Crystal	Symmetry	Theory	Result
YMgPdAu	F-43m, No. 216	DFT-r2SCAN	n(Y 4d) per atom summed over filled states 2.3; DOS-weighted average of E − E_F over occupied Y 4d states -2.64 eV; n(Pd 4d) per atom summed over filled states 9.5; DOS-weighted average of E − E_F over occupied Pd 4d states -2.99 eV; n(Au 5d) per atom summed over filled states 9.6; DOS-weighted average of E − E_F over occupied Au 5d states -5.12 eV
Ag2TiTeO6	R3, No. 146	DFT-r2SCAN	n(Ag 4d) per atom summed over filled states 9.9; Ag 4d-band center vs. VBM (occupied states) -1.38 eV; n(Ti 3d) per atom summed over filled states 1.9; Ti 3d-band center vs. VBM (occupied states) -3.87 eV; n(Te 5s) per atom summed over filled states 0.7; Te 5s-band center vs. VBM (occupied states) -10.13 eV
BaAu4Ge12	Im-3, No. 204	DFT-r2SCAN	n(Ge 4p) per atom summed over filled states 2.7; DOS-weighted average of E − E_F over occupied Ge 4p states -3.20 eV
La3Ni2Cu2Si4	Immm, No. 71	DFT-r2SCAN	n(Cu 3d) per atom summed over filled states 9.7; DOS-weighted average of E − E_F over occupied Cu 3d states -3.41 eV; n(Si 3p) per atom summed over filled states 3.1; DOS-weighted average of E − E_F over occupied Si 3p states -2.77 eV
Ta4Rh5As5	I-4, No. 82	DFT-r2SCAN	n(As 4p) per atom summed over filled states 3.7; As 4p-band center vs. VBM (occupied states) -3.44 eV
MnRh5S8	F-43m, No. 216	DFT-r2SCAN	n(Mn 3d) per atom summed over filled states 5.3; Mn 3d-band center vs. VBM (occupied states) -3.01 eV; n(Rh 4d) per atom summed over filled states 7.9; Rh 4d-band center vs. VBM (occupied states) -2.75 eV; n(S 3p) per atom summed over filled states 4.5; S 3p-band center vs. VBM (occupied states) -4.12 eV
BaMgPdZn2	Imm2, No. 44	DFT-r2SCAN	n(Ba 5p) per atom summed over filled states 6.0; DOS-weighted average of E − E_F over occupied Ba 5p states -13.65 eV; n(Pd 4d) per atom summed over filled states 9.7; DOS-weighted average of E − E_F over occupied Pd 4d states -3.00 eV; n(Zn 3d) per atom summed over filled states 10; DOS-weighted average of E − E_F over occupied Zn 3d states -7.36 eV
ordered SrMg0.5Zn1.5	Fmmm, No. 69	DFT-r2SCAN	n(Zn 3d) per atom summed over filled states 10; DOS-weighted average of E − E_F over occupied Zn 3d states -7.29 eV
Ni3IrTe8	C2/m, No. 12	r²SCAN+rVV10	n(Ni 3d) per atom summed over filled states 8.8; DOS-weighted average of E − E_F over occupied Ni 3d states -2.54 eV; n(Ir 5d) per atom summed over filled states 8.1; DOS-weighted average of E − E_F over occupied Ir 5d states -3.08 eV; n(Te 5s) per atom summed over filled states 1.9; DOS-weighted average of E − E_F over occupied Te 5s states -11.78 eV
Cr3Mn3B4	Amm2, No. 38	DFT-r2SCAN	n(Cr 3d) per atom summed over filled states 5.2; DOS-weighted average of E − E_F over occupied Cr 3d states -2.72 eV; n(Mn 3d) per atom summed over filled states 5.7; DOS-weighted average of E − E_F over occupied Mn 3d states -2.67 eV; n(B 2p) per atom summed over filled states 2.6; DOS-weighted average of E − E_F over occupied B 2p states -4.71 eV
ordered LaTe0.25S0.75	P6_3/mmc, No. 194	r²SCAN+rVV10	n(La 5d) per atom summed over filled states 2.1; n(La 4f) per atom summed over filled states 0.2; DOS-weighted average of E − E_F over occupied La 4f states -2.47 eV; n(Te 5s) per atom summed over filled states 1.6; DOS-weighted average of E − E_F over occupied Te 5s states -11.81 eV; n(Te 5p) per atom summed over filled states 4.4
ordered VI0.5Br1.5	C2/m, No. 12	r²SCAN+U+rVV10	n(V 3d) per atom summed over filled states 3.7; V 3d-band center vs. VBM (occupied states) -0.89 eV; n(I 5p) per atom summed over filled states 5.4; I 5p-band center vs. VBM (occupied states) -2.54 eV; n(Br 4p) per atom summed over filled states 5.5; Br 4p-band center vs. VBM (occupied states) -3.32 eV